Compound  Symmetry  System  Method  Remark  Result
HfNbSe4  P2/m  sheet, 1 layer  DFT (PBE)  -  vacuum work function 5.0 eV
Ti2Sn2S7Se  Cm  sheet, 1 layer  PET-OMAD-S (machine-learned potential)  doubtful: it includes the strain energy of another functional's geometry  E<sub>f</sub> -0.8 eV per atom